Calculated properties

Compound	Space group	Case	expt.	Method	Result
ScInAl2N4	R-3m	-	-	r2SCAN	lattice constant a 3.056 Å; lattice constant c 60.07 Å
omega-WB₂	-	Co(W), sublattice concentration 1/16	-	r2SCAN	lattice constant a 3.003 Å; lattice constant c 13.95 Å; mean distance from the doped site to its 10 nearest neighbours 2.351 Å; change in volume per atom -0.590 %
FeNb₂S₆	C2/m	-	-	rVV10	lattice constant a 12.04 Å; lattice constant b 3.303 Å; lattice constant c 10.00 Å; density 4.092 g/cm³; mean distance to the nearest neighbour 2.372 Å; β of the conventional cell 117.7 °
Sc₄In₃N₇	Immm	Ge(In) (site 2 of 2), sublattice concentration 1/6	-	r2SCAN	lattice constant a 3.224 Å; lattice constant b 4.551 Å; lattice constant c 22.45 Å; mean distance from the doped site to its 6 nearest neighbours 2.219 Å; change in volume per atom -1.264 %
Sc₂Ge₃S₃Te₃	R3m	Mn(Sc) (3-fold site), sublattice concentration 1/6	-	rVV10	lattice constant a 3.956 Å; lattice constant c 63.02 Å; mean distance from the doped site to its 3 nearest neighbours 2.425 Å; change in volume per atom -0.315 %
YRu₄Sn₆	I4̄2m	-	a = 6.84, c = 9.786 Å	r2SCAN	lattice constant a 6.866 Å; lattice constant c 9.801 Å; density 8.665 g/cm³; mean distance to the nearest neighbour 2.654 Å; shortest distance between two atoms 2.581 Å
Au₃Ag₂Bi₃	P6₃/mcm	In(Ag), sublattice concentration 1/8	-	r2SCAN	lattice constant a 8.592 Å; lattice constant c 5.738 Å; mean distance from the doped site to its 8 nearest neighbours 2.946 Å; change in volume per atom 0.948 %
LaN2	Fm-3m	-	-	r2SCAN	lattice constant a 5.836 Å; density 5.577 g/cm³; mean distance to the nearest neighbour 2.527 Å; shortest distance between two atoms 2.527 Å
Sc₅RhIn₄	P4/mmm	-	-	r2SCAN	lattice constant a 3.202 Å; lattice constant c 20.70 Å; density 6.157 g/cm³; mean distance to the nearest neighbour 3.026 Å; shortest distance between two atoms 2.777 Å
1T-TaS2	P-3m1	O substituting for S, 25% O	-	r²SCAN+D3(BJ)	lattice constant a 3.279 Å; lattice constant c 5.616 Å; mean distance from the doped site to its 3 nearest neighbours 2.115 Å; change in volume per atom -9.761 %
Ga3AlN2As2	P3m1	Te substituting for As (next to 4 Ga), 12.5% Te	-	PBEsol	lattice constant a 3.578 Å; lattice constant c 12.10 Å; mean distance from the doped site to its 4 nearest neighbours 2.572 Å; change in volume per atom 2.622 %
Li2H4O2BrI	Pmm2	-	-	HSE06	lattice constant a 4.232 Å; lattice constant b 6.210 Å; lattice constant c 5.450 Å